Simulation summary

[r2SCAN] AlNi in Pmmn, orthorhombic: Re(ε) at 633 nm = 0.72, imaginary part of the dielectric function at 633 nm = 11
[r2SCAN] Co9MoTa2 in P4/mmm, tetragonal: Ta 5d PDOS at EF (states/eV/Ta atom) = 0.081, Mo 4d PDOS at EF (states/eV/Mo atom) = 0.13, Co 3d PDOS at EF (states/eV/Co atom) = 0.55
[r2SCAN] Mg2Cu3 in Cmce: V/N = 15.5 A^3/atom
[r2SCAN] AuTiZrN in Cmcm, orthorhombic: magnitude of the Ti quadrupole coupling constant = 4.30 MHz, highest-frequency Ti NQR line = 0.900 MHz, EFG tensor eigenvalue Vzz for N = -0.62 ×10²¹ V/m², ηQ(N) = 0.90, magnitude of the N quadrupole coupling constant = 0.306 MHz, highest-frequency N NQR line = 0.298 MHz
[r²SCAN+U+rVV10] VBa2CsCl8 in P2/m, monoclinic: local magnetic moment on V = 1.74 μB
[r2SCAN] AgPt2La5 in I4/mcm, tetragonal: total spin mag. moment incl. SO coupling = 1.18 μB per formula unit
[r2SCAN] Zn3Mn2Cr4N3 in C2/c, monoclinic: average partial charge on chromium by Bader partitioning = 1.03 e, average partial charge on manganese by Bader partitioning = 0.84 e, average partial charge on zinc by Bader partitioning = -0.35 e, average partial charge on nitrogen by Bader partitioning = -1.58 e
[r2SCAN] Zn4SrSi2 in Cmmm, orthorhombic: perceptual lightness L* = 82, CIELAB a* (+ red, − green) = -1, CIELAB b* (+ yellow, − blue) = -2, CIELAB chroma C* = 2